## ordered SnS1.5Se0.5 (space group No. 156), (0001) in-plane biaxial strain of +1%
PBE+D3(BJ) results
electron effective mass: 0.35 electron masses

## WSnO5 (space group No. 26), in the unit cell of TiWO5
DFT-PBEsol results
mean distance to the nearest neighbour: 1.862 Å
mean distance from the Sn site to its 5 nearest neighbours: 2.011 Å

## HgCdSn3Se5 (space group No. 8)
DFT-PBE results
mean distance from the Hg site to its 5 nearest neighbours: 2.933 Å

## ordered InTe0.5Se0.25S0.25 (space group No. 156), (0001) in-plane biaxial strain of -0.75%
vdW-DF-C09 results
remark: doubtful: the gap is so narrow that the bands may be inverted
hole mass (harmonic mean over directions): 0.081 m_e

## PtSn2S3Se3 (space group No. 8), (001) in-plane biaxial strain of +2.4%
HSE06@PBE results
computed smallest direct gap: 1.651 eV

## GeSe, free-standing 2D crystal
RPBE results
remark: doubtful: it relaxed to a cell whose proportions differ from the given one's by over 8%
electron affinity: 3.3 eV

## rock-salt MgS (space group Fm-3m), -1.5% uniaxial strain along [001], other dimensions held
GW (G₀W₀@PBE) results
computed smallest direct gap: 5.365 eV

## WNbSi4 (space group No. 12), (100) in-plane biaxial strain of +0.75%
DFT-PBE results
computed band gap: 0.0 eV

## SrGeTeO6 (space group No. 149)
SevenNet-0 (machine-learned potential) results
formation energy: -1.9 eV per atom

## SnSi3CGe3 (space group Cm)
DFT-PBEsol results
formation energy: 0.3 eV per atom

## α-Nb2C (space group No. 62)
DFT-PBEsol results
longest distance from C to its first shell of neighbours: 2.218 Å

## hcp Re, under biaxial strain of +1.5% in the (0001) plane, other dimensions fixed
EAM (force field) results
energy relative to the unstrained cell: 18.44 meV/atom
mean in-plane stress, positive in tension: 13.06 GPa

## rhombohedral double perovskite IrLaBa2O6, (0001) in-plane biaxial strain of -2.4%
revPBE results
magnetic moment: 0.2 μB per atom

## Hg2PI (space group No. 156)
rSCAN results
computed band gap: 0.0 eV

## ordered Hf0.2Zr0.4Ti0.4N (space group No. 160), (0001) in-plane biaxial strain of +2.4%
DFT-PBEsol results
strain normal to the (0001) plane: -1.911 %

## Rh3Si2 (space group No. 164), (0001) in-plane biaxial strain of -2%
DFT-PBEsol results
volume: 13 Å³ per atom

## NaInO (space group No. 123)
DFT (LDA) results
remark: without LO-TO splitting
highest zone-center phonon: 311 cm⁻¹

## 15R-SiC
DFT-HSE06 results
computed smallest direct gap: 4.275 eV
experiment: SiC (cubic, F-43m): smallest direct gap 6.0 eV (300 K)

## Sn2HfSr3O9 (space group No. 123)
DFT-r2SCAN results
hole mass (harmonic mean over directions): 1.692 m_e

## Pb3Si3N8 (space group No. 174)
PET-OMat-S (machine-learned potential) results
shear modulus (Hill average): 51.30 GPa
Young's modulus (Hill average): 131.1 GPa
elastic constant C11: 163.6 GPa
elastic constant C12: 85.99 GPa
elastic constant C13: 30.59 GPa
elastic constant C33: 267.4 GPa

## NiRuWTi (space group No. 99)
DFT-PBE results
density of states within about 0.2 eV of the Fermi level: 0.940 states/eV per atom
mean Fermi velocity: 2.733 10⁵ m/s
Drude plasma energy (mean over directions): 4.272 eV
Drude plasma energy (in the basal plane): 4.569 eV
Drude plasma energy (along c): 3.607 eV
resistivity times mean free path, ρλ (mean over directions): 9.608 10⁻¹⁶ Ω m²

## In2YN3 (space group No. 164)
WC results
volume: 13 Å³ per atom

## CaHg5 (space group F-43m)
PBE+D4 results
formation energy: -0.1 eV per atom

## trigonal Te (space group No. 152), +2% uniaxial deformation along [11-20]
PBE+D3 results
computed band gap: 0.2 eV
experiment: unstrained Te (P3121): band gap 0.34 eV (crystalline Te)